First-principles data

Formula	Symmetry	System	Theory	Remark	Result
SrCaNiGa	R3m	-	GGA-PBEsol	-	near-Fermi-level density of states (DOS, window half-width ≈ 0.2 eV) 0.845 states/eV per atom; mean magnitude of the group velocity on the Fermi surface 3.821 10⁵ m/s; Voigt–Reuss–Hill shear modulus 7.23 GPa; E_VRH 19.91 GPa; single-crystal elastic constant C11 53.04 GPa; single-crystal elastic constant C12 39.72 GPa
Ru7Al2	P-3m1	-	GGA-PBEsol	-	calculated density 10.36 g/cm3; mean nearest-neighbour distance 2.528 Å; a 4.252 Å; c lattice constant 7.799 Å; average first-shell bond length around the Ru site 2.698 Å
TiVI6	P-31m	on the lattice of ZrVI6	rVV10	doubtful: the gap is so narrow that the bands may be crossed or inverted	calculated band gap 0.0 eV
HfW2N	P4/nmm	-	HSE06 hybrid DFT	-	lowest q = 0 optical phonon frequency ν_opt (minus sign if imaginary) 83.21 1/cm
TiS3	Cmcm	+1.5% biaxial strain in the (010) plane	PBEsol+DMFT	-	largest screened d-shell local moment in the paramagnetic phase 0.027 μB; largest unscreened (instantaneous) d-shell local moment 1.481 μB
Ca3Sc2Os	P4/mmm	-	r2SCAN meta-GGA	-	lowest q = 0 optical phonon frequency ν_opt (minus sign if imaginary) 45.13 1/cm
RbLaSe2	P-3m1	-	GW (G₀W₀@HSE06)	-	calculated band gap 3.7 eV
cupric oxide (CuO)	P42/mmc	-0.8% uniaxial strain along [100]	PBEsol+DMFT	-	largest screened d-shell local moment in the paramagnetic phase 0.833 μB; largest unscreened (instantaneous) d-shell local moment 0.938 μB